With r2SCAN with HSE06 band edges, we obtain for Si on S's site in zinc-blende CdS (space group F-43m) (remark: a further charge may be stable) a highest stable charge of 4 e and a lowest stable charge of -1 e.

Calculations on the reaction O-SiCl3* + NH3 → O-SiCl2(NH2)* + HCl (co-reactant's ligand exchange; following O-H* + SiCl4 → O-SiCl3* + HCl; the grafted Si is bonded to one O of the surface) on hydroxylated (101) surface of α-cristobalite SiO2, 4.9 OH nm⁻², all single silanols (periodic surface cell, 1.63 nm²) with HSE06-D3(BJ)//r2SCAN+rVV10 (remark: r2SCAN+rVV10 missed its lab check on barriers) yield an activation barrier (from the adsorbed state) of 0.60 eV, a transition-state energy (relative to the separated reactants) of -0.11 eV, a reverse barrier (from the adsorbed state) of 0.60 eV and an overall barrier (largest rise from any state to a later one, desorption included) of 0.76 eV.

With HISS, we obtain for a defect pair of a tin atom occupying a hafnium lattice site and a vacant oxygen site in baddeleyite-type HfO2 (O site with 3 Hf ligands, mean bond length 2.08 Å, net spin moment 0 μB when the charge is +2 and 1 μB when it is +1, metastable geometry at charge +2) (remark: one charge is never the lowest (negative U); the host also self-traps holes; such values missed their lab check) a vertical emission energy if radiative (hole capture at charge +1) of 2.24 eV and a vertical photoionization energy (hole release from charge +2) of 5.44 eV.

Calculations on Ta(NtBu)(NEt2)3 adsorbed on a free sheet of graphene (coverage 0.68 per nm², intact) with rev-vdW-DF2//r2SCAN+rVV10 (remark: not checked against measurements) yield an adsorption energy (negative if bound) of -0.94 eV.

With r2SCAN+rVV10, we obtain for rutile-phase TiO2 doped substitutionally with 1 La in place of Ti and interstitially with 1 H per 16 formula units (lowest-energy arrangement identified, zero stress, space group P1, ideal rutile cell setting with a ≤ b) (remark: not checked against measurements; the rutile cell is partly reconstructed; the rutile cell can't hold a distortion that may lower it; undoped rutile TiO2 comes out much too soft; includes local shifts around the defects) a mean polar displacement of Ti along a of 0.007 Å, a mean polar displacement of Ti along b of 0.026 Å and a mean polar displacement of Ti along c of 0.036 Å.

Calculations on the gas-phase reaction AlH2(OEt) → AlH2(OH) + C2H4 with transition-state theory on ωB97M(2)//PBE0-D3(BJ) (remark: not checked against measurements) yield a log10 of the high-pressure rate constant in s⁻¹ (200 °C) of -16.6, a log10 of the high-pressure rate constant in s⁻¹ (300 °C) of -11.3 and a log10 of the high-pressure rate constant in s⁻¹ (400 °C) of -7.6.

Calculations on the Ti_Al–F_Al pair (with F off-center) in Al (space group Fm-3m, cubic) (supercell of 108 sites, pair distance 4.97 Å, ideal sites 3.99 Å apart, no shared host neighbours, F with 3 neighbouring Al) with PBEsol on rescaled r2SCAN geometries (remark: the same calculation in r2SCAN missed its lab check on indium's pairs in Cu and Ag; takes r2SCAN's k-mesh correction, which is too large for this functional; may include binding to the vacancy beside F; the interaction reaches far, so further shells and periodic images may matter; may not be converged with the k-mesh) yield a binding energy (positive if they attract) of 0.109 eV.

With PBEsol ΔSCF on r2SCAN+rVV10 geometries, we obtain for a C atom (bonded to H and 2 O, and to Si of the surface) of intact adsorbed HCOOH on clean (001)-oriented C54 TiSi2 surface (surface coverage 0.64 nm⁻²) (remark: its lab check passed, but had no case like this; the thin slab distorts; the surface is metastable, as it has a lower form) a core-level C 1s binding energy (from the Fermi level, calibrated to one measured line) of 287.16 eV.

With PBEsol + Landauer transport, we obtain for Co at the symmetric tilt GB in hcp Ru with boundary plane (10-13) and tilt axis [1-210] (replacing Ru, 4.5 solute atoms per nm²) (remark: the same calculation in r2SCAN missed its lab check on pure metals' clean boundaries; the functionals differ widely on the added resistance; what a magnetic solute adds depends strongly on the functional; the functionals differ on the solute's moment; may not be converged) a specific resistance of one spin channel alone (spin up) of 0.818 fΩ m² and a specific resistance of one spin channel alone (spin down) of 0.639 fΩ m².

Calculations on an ordered monolayer of the phosphonic acid C6H7O3P (R-PO(OH)2 → RPO3* + H2, R = phenyl) on bare Co(0001) (4.76 molecules per nm², 2 per cell) with BEEF-vdW on rev-vdW-DF2 geometries (remark: not checked against measurements) yield a reaction energy per molecule (from the uncoated surface and the gas, negative if favourable) of -1.26 eV and a work function of the uncoated surface of 5.14 eV.

With PBE0-D3(BJ)/SMD//B3LYP-D4, we obtain for the formation of SiH3(OOH) and SiH4 from H2O2 and Si2H6 in aqueous solution (in pure water, 1 M undissociated molecules, continuum solvation only) (remark: checked against only a few measurements) a Gibbs energy of reaction at 25 °C of -43.1 kJ/mol.

Calculations on MoO2Cl2 adsorbed on a full inhibitor layer of ethanol (bound by EtOH + OH* → C2H5O* + H2O; 5.4 per nm²), less one molecule per cell, on amorphous Al2O3 film surface with an areal OH density of 7.2/nm² (1.11 nm² periodic slab, gas held at 10 Pa) with transition-state theory on optB88-vdW//r2SCAN+rVV10 (remark: not checked against measurements; one patch of a glass that a learned potential made; the slab has a lower form; with estimated vibrations) yield a log10 of the equilibrium fractional coverage by the intact molecule, ignoring reactions (400 °C) of -6.6.